When an In atom (bonded to 5 O; 3.97 Å from the defect) at an O vacancy (charge +2; the missing O was bonded to 1 In, 1 Ga and 1 Zn; nearest metals Ga at 2.2 Å, In at 2.3 Å, Zn at 2.3 Å, Zn at 2.7 Å and Zn at 3.2 Å) in InGaZnO4 quenched into the amorphous state at 3 K ps⁻¹ is calculated with DFT (r2SCAN) (remark: such values missed their lab check, which had only other elements; a learned potential made the glass), the ¹¹⁵In C_Q is -157 MHz and the η (EFG) is 0.71. When an In atom (bonded to 5 O; 2.24 Å from the defect) at interstitial H (charge -1; as a hydroxyl; nearest metals In at 2.2 Å, In at 2.4 Å, In at 2.5 Å, In at 3.0 Å and In at 3.4 Å) in am-In2O3 is calculated with HSE06 on r2SCAN geometries (remark: such values missed their lab check, which had only other elements; a learned potential made the glass; it may ionize in a larger cell; metals trap two of the electrons, and in HSE06 such forms are almost never as stable as charge +1), the ¹¹⁵In C_Q is 330 MHz. We ran DFT (r2SCAN) on an In atom (bonded to 5 O; to 4 O without the defect; 3.21 Å from the defect) at an O vacancy holding one H (charge +1; as H on metal; the missing O was bonded to 3 In; nearest metals In at 1.8 Å, In at 2.2 Å, In at 2.3 Å, In at 3.2 Å and In at 3.6 Å) in amorphous phase of In-Ga-Zn-O with 10:1:1 cation stoichiometry (remark: such values missed their lab check, which had only other elements; a learned potential made the glass) and found that its ¹¹⁵In C_Q is 235 MHz and its η (EFG) is 0.50. We ran HSE06 on r2SCAN geometries on an In atom (bonded to 5 O; 3.33 Å from the defect) at interstitial H (charge -1; as H on metal; nearest metals In at 1.9 Å, In at 2.0 Å, Ga at 3.2 Å, Ga at 3.3 Å and In at 3.3 Å) in amorphous phase of In-Ga-Zn-O with 2:1:1 cation stoichiometry (remark: such values missed their lab check, which had only other elements; a learned potential made the glass; usually not the lowest form at this charge) and found that its ¹¹⁵In C_Q is -76 MHz. When an In atom (with a share of the trapped electrons; neighbours O at 2.16, 2.18, 2.24, 2.25 and 2.28 Å; nearest metal In at 2.80 Å; 4.8 Å from the defect) at interstitial H (charge -1; as a hydroxyl; nearest metals In at 2.6 Å, In at 2.7 Å, In at 2.8 Å, In at 2.8 Å and Zn at 3.1 Å) in amorphous phase of In-Ga-Zn-O with 4:2:3 cation stoichiometry is calculated with LAK on r2SCAN geometries (remark: such values missed their lab check, which had only other elements; a learned potential made the glass; it may ionize in a larger cell; metals trap two of the electrons, and in HSE06 such forms are almost never as stable as charge +1; includes a lasting rearrangement of the glass), the ¹¹⁵In C_Q is -136 MHz and the η (EFG) is 0.39.